DFT results

Mo(110)-(2×1)-O (0.5 ML, threefold hollow sites), reaction MoO2Cl2 → MoO2Cl* + Cl* at a full inhibitor layer of butanethiol (bound by BuSH → C4H9S* + ½ H2; 5.0 per nm²), 1.82 nm² surface unit cell by rev-vdW-DF2//r²SCAN+rVV10 (remark: not checked against measurements; from a constrained structure, not a true saddle; the inhibitors move aside, over an unknown barrier; the top may be a constrained point on the way into the layer) => E$_{TS}$ relative to the separated reactants 0.53 eV, inhibitor-induced shift in transition-state energy (inhibited minus uninhibited surface, each at its best site) 2.23 eV
bare Cu(111) surface, reaction [C5H7O2]* + HfCp(OMe)3 → OMe* + [C5H7O2]Hf(C5H5)(OMe)2* (HfCp(OMe)3 = (cyclopentadienyl)trimethoxohafnium) at a full inhibitor layer of acetylacetone (enol) (bound by Hacac → C5H7O2* + ½ H2; 2.7 per nm²), 1.48 nm² surface unit cell by r²SCAN+rVV10 (remark: not checked against measurements; a higher saddle may lie on the way; an unconfirmed saddle) => E$_{TS}$ relative to the separated reactants 0.27 eV, activation barrier relative to the adsorbed state 0.91 eV
aminated m-HfO$_{2}$(001) (3.8 μ-NH$_{2}$ and 3.8 μ-OH per nm²), reaction Ru(tmm)(CO)3 → Ru(tmm)(CO)2* + CO (Ru(tmm)(CO)3 = tricarbonyl(trimethylenemethane)ruthenium), 1.06 nm² surface unit cell by optB88-vdW//r²SCAN+rVV10 (remark: r2SCAN+rVV10 missed its lab check on barriers; a lower path may exist; the slab has a lower form) => E$_{TS}$ relative to the separated reactants 0.89 eV
clean (100) surface of TiN, reaction [C6H13S]* + Mo(CO)6 → [C6H13S]Mo(CO)5* + CO at a full inhibitor layer of hexanethiol (bound by HexSH → C6H13S* + ½ H2; 5.6 per nm²), less one molecule per cell,, 1.78 nm² surface unit cell by r²SCAN+rVV10 (remark: not checked against measurements; a higher saddle may lie on the way; from a constrained structure, not a true saddle) => E$_{TS}$ relative to the separated reactants 2.29 eV, activation barrier relative to the adsorbed state 2.84 eV
bare W(110), reaction Mo(NMe2)4 → Mo(NMe2)3* + NMe2* (Mo(NMe2)4 = tetrakis(dimethylamido)molybdenum) at a full inhibitor layer of aniline (bound by aniline → C6H6N* + ½ H2; 2.7 per nm²), less one molecule per cell,, 1.48 nm² cell by optB88-vdW//r²SCAN+rVV10 (remark: not checked against measurements; a higher saddle may lie on the way) => E$_{TS}$ relative to the separated reactants 0.54 eV, inhibitor-induced shift in transition-state energy (inhibited minus uninhibited surface, each at its best site) 4.71 eV
bare Ru(0001) surface, reaction [C6H6N]* + CoCp2 → C5H5* + [C6H6N]Co(C5H5)* (CoCp2 = bis(cyclopentadienyl)cobalt) at a full inhibitor layer of aniline (bound by aniline → C6H6N* + ½ H2; 1.9 per nm²), 1.57 nm² surface unit cell by r²SCAN+rVV10 (remark: not checked against measurements) => E$_{TS}$ relative to the separated reactants -0.65 eV, activation barrier relative to the adsorbed state 0.35 eV, reaction energy to the adsorbed products, relative to the separated reactants -1.04 eV
amorphous SiO$_{2}$ with a methylated surface, used as a model of SiOCH, having 2.8 Si-CH$_{3}$ and 1.4 OH per square nanometer, reaction PhPO3H2 → C6H6O3P* + H* (by O-H scission, opening one of the surface's Si-O bonds; PhPO3H2 = phenylphosphonic acid), 1.45 nm² surface unit cell by optB88-vdW//r²SCAN+rVV10 (remark: r2SCAN+rVV10 missed its lab check on barriers; a lower path may exist; one patch of a glass that a learned potential made; the slab may have a lower form) => E$_{TS}$ relative to the separated reactants 0.13 eV
amorphous Al$_{2}$O$_{3}$ film surface with an areal OH density of 7.2/nm², reaction O-H* + ZnEt2 → O-ZnEt* + C2H6 (ZnEt2 = diethylzinc) at a full inhibitor layer of aniline (bound by aniline + OH* → C6H6N* + H2O; 4.5 per nm²), less one molecule per cell,, 1.11 nm² surface unit cell by optB88-vdW//r²SCAN+rVV10 (remark: not checked against measurements; one patch of a glass that a learned potential made; the slab has a lower form) => E$_{TS}$ relative to the separated reactants 0.28 eV, inhibitor-induced shift in transition-state energy (inhibited minus uninhibited surface, each at its best site) 0.91 eV, reaction energy to the adsorbed products, relative to the separated reactants -1.36 eV, net reaction energy with reactants and products at infinite separation -1.52 eV